First-principles data

Within DFT (r2SCAN), Sr3Al3Ge2SbO14 [P321] is found to have a root-mean-square displacement of Sr along one axis at 0 K of 0.040 angstrom, a root-mean-square displacement of Al along one axis at 0 K of 0.044 angstrom, a root-mean-square displacement of Ge along one axis at 0 K of 0.036 angstrom, a root-mean-square displacement of Sb along one axis at 0 K of 0.030 angstrom and a root-mean-square displacement of O along one axis at 0 K of 0.058 angstrom.

Within DFT (r2SCAN), LaZnPO [P4/nmm] is found to have a root-mean-square displacement of La along one axis at 0 K of 0.033 angstrom, a root-mean-square displacement of Zn along one axis at 0 K of 0.048 angstrom, a root-mean-square displacement of P along one axis at 0 K of 0.051 angstrom and a root-mean-square displacement of O along one axis at 0 K of 0.056 angstrom.

Ba3Sc2H2O5 [I4/mmm] was studied in DFT (r2SCAN), where its root-mean-square displacement of Ba along one axis at 0 K equals 0.037 angstrom, its root-mean-square displacement of Sc along one axis at 0 K equals 0.040 angstrom, its root-mean-square displacement of O along one axis at 0 K equals 0.062 angstrom and its root-mean-square displacement of H along one axis at 0 K equals 0.162 angstrom.

Cd4Be3Si3O12Se [P-43n] was studied in DFT (r2SCAN), where its root-mean-square displacement of Cd along one axis at 0 K equals 0.040 angstrom, its root-mean-square displacement of Be along one axis at 0 K equals 0.058 angstrom, its root-mean-square displacement of Si along one axis at 0 K equals 0.041 angstrom, its root-mean-square displacement of O along one axis at 0 K equals 0.057 angstrom and its root-mean-square displacement of Se along one axis at 0 K equals 0.042 angstrom.

Ca3IrN3 [Cmcm] was studied in DFT (r2SCAN), where its root-mean-square displacement of Ca along one axis at 0 K equals 0.048 angstrom, its root-mean-square displacement of Ir along one axis at 0 K equals 0.029 angstrom and its root-mean-square displacement of N along one axis at 0 K equals 0.059 angstrom.

Within r2SCAN+rVV10, WTe2 [R3m] is found to have a root-mean-square displacement of W along one axis at 0 K of 0.030 angstrom and a root-mean-square displacement of Te along one axis at 0 K of 0.034 angstrom.

Ag2NiInF8 [P2/m] was studied in r2SCAN+U, where its root-mean-square displacement of Ag along one axis at 0 K equals 0.044 angstrom, its root-mean-square displacement of Ni along one axis at 0 K equals 0.044 angstrom, its root-mean-square displacement of In along one axis at 0 K equals 0.039 angstrom and its root-mean-square displacement of F along one axis at 0 K equals 0.072 angstrom.

Within DFT (r2SCAN), CaAgScS3 [P21/m] is found to have a root-mean-square displacement of Ag along one axis at 0 K of 0.054 angstrom, a root-mean-square displacement of Ca along one axis at 0 K of 0.057 angstrom, a root-mean-square displacement of Sc along one axis at 0 K of 0.049 angstrom and a root-mean-square displacement of S along one axis at 0 K of 0.054 angstrom.

Li2GeO3 [Cmc2_1] was studied in DFT (r2SCAN), where its root-mean-square displacement of Li along one axis at 0 K equals 0.081 angstrom, its root-mean-square displacement of Ge along one axis at 0 K equals 0.036 angstrom and its root-mean-square displacement of O along one axis at 0 K equals 0.057 angstrom.

TmCrTeO6 [P-31c] was studied in r2SCAN+U, where its root-mean-square displacement of Tm along one axis at 0 K equals 0.030 angstrom, its root-mean-square displacement of Cr along one axis at 0 K equals 0.035 angstrom, its root-mean-square displacement of Te along one axis at 0 K equals 0.027 angstrom and its root-mean-square displacement of O along one axis at 0 K equals 0.052 angstrom.

Ca5Zr3F22 [P21212] was studied in DFT (r2SCAN), where its root-mean-square displacement of Ca along one axis at 0 K equals 0.050 angstrom, its root-mean-square displacement of Zr along one axis at 0 K equals 0.033 angstrom and its root-mean-square displacement of F along one axis at 0 K equals 0.062 angstrom.

Within DFT (r2SCAN), CuSc5S8 [F-43m] is found to have a root-mean-square displacement of Cu along one axis at 0 K of 0.053 angstrom, a root-mean-square displacement of Sc along one axis at 0 K of 0.048 angstrom and a root-mean-square displacement of S along one axis at 0 K of 0.052 angstrom.

Within DFT (r2SCAN), YCoC [P4_2/mmc] is found to have a root-mean-square displacement of Y along one axis at 0 K of 0.037 angstrom, a root-mean-square displacement of Co along one axis at 0 K of 0.042 angstrom and a root-mean-square displacement of C along one axis at 0 K of 0.054 angstrom.

Within DFT (r2SCAN), TbNiIn [P-62m] is found to have a root-mean-square displacement of Tb along one axis at 0 K of 0.036 angstrom, a root-mean-square displacement of Ni along one axis at 0 K of 0.048 angstrom and a root-mean-square displacement of In along one axis at 0 K of 0.038 angstrom.

ZrRu3C [Pm-3m] was studied in DFT (r2SCAN), where its root-mean-square displacement of Zr along one axis at 0 K equals 0.034 angstrom, its root-mean-square displacement of Ru along one axis at 0 K equals 0.032 angstrom and its root-mean-square displacement of C along one axis at 0 K equals 0.051 angstrom.

Within r2SCAN+rVV10, YMgScSe4 [Imma] is found to have a root-mean-square displacement of Y along one axis at 0 K of 0.042 angstrom, a root-mean-square displacement of Mg along one axis at 0 K of 0.060 angstrom, a root-mean-square displacement of Sc along one axis at 0 K of 0.049 angstrom and a root-mean-square displacement of Se along one axis at 0 K of 0.044 angstrom.

Within DFT (r2SCAN), K4IrO4 [C2/m] is found to have a root-mean-square displacement of K along one axis at 0 K of 0.060 angstrom, a root-mean-square displacement of Ir along one axis at 0 K of 0.032 angstrom and a root-mean-square displacement of O along one axis at 0 K of 0.068 angstrom.

Within r2SCAN+rVV10, Cu2MgSnTe4 [I-42m] is found to have a root-mean-square displacement of Cu along one axis at 0 K of 0.054 angstrom, a root-mean-square displacement of Mg along one axis at 0 K of 0.063 angstrom, a root-mean-square displacement of Sn along one axis at 0 K of 0.040 angstrom and a root-mean-square displacement of Te along one axis at 0 K of 0.041 angstrom.

Ba2NbN3 [C2/c] was studied in DFT (r2SCAN), where its root-mean-square displacement of Ba along one axis at 0 K equals 0.039 angstrom, its root-mean-square displacement of Nb along one axis at 0 K equals 0.033 angstrom and its root-mean-square displacement of N along one axis at 0 K equals 0.065 angstrom.

SrPd(PO4)2 [C2/c] was studied in DFT (r2SCAN), where its root-mean-square displacement of Sr along one axis at 0 K equals 0.043 angstrom, its root-mean-square displacement of Pd along one axis at 0 K equals 0.030 angstrom, its root-mean-square displacement of P along one axis at 0 K equals 0.040 angstrom and its root-mean-square displacement of O along one axis at 0 K equals 0.057 angstrom.

Within DFT (r2SCAN), Sm3WO6(BO3) [P6_3] is found to have a root-mean-square displacement of Sm along one axis at 0 K of 0.031 angstrom, a root-mean-square displacement of W along one axis at 0 K of 0.026 angstrom, a root-mean-square displacement of B along one axis at 0 K of 0.051 angstrom and a root-mean-square displacement of O along one axis at 0 K of 0.056 angstrom.

Co4SnS8 [F-43m] was studied in DFT (r2SCAN), where its root-mean-square displacement of Co along one axis at 0 K equals 0.038 angstrom, its root-mean-square displacement of Sn along one axis at 0 K equals 0.035 angstrom and its root-mean-square displacement of S along one axis at 0 K equals 0.047 angstrom.

CaMg6VO8 [P4/mmm] was studied in r2SCAN+U, where its root-mean-square displacement of Ca along one axis at 0 K equals 0.039 angstrom, its root-mean-square displacement of Mg along one axis at 0 K equals 0.049 angstrom, its root-mean-square displacement of V along one axis at 0 K equals 0.037 angstrom and its root-mean-square displacement of O along one axis at 0 K equals 0.053 angstrom.

Within DFT (r2SCAN), YbCdPb [P-62m] is found to have a root-mean-square displacement of Yb along one axis at 0 K of 0.041 angstrom, a root-mean-square displacement of Cd along one axis at 0 K of 0.047 angstrom and a root-mean-square displacement of Pb along one axis at 0 K of 0.037 angstrom.